Simulation summary

Task: estimate the HSE03 result for an isolated sheet of ordered WS1.5Se0.5 in Pmn21 (2 layers thick) (remark: doubtful).
Answer: ionization potential 5.07 eV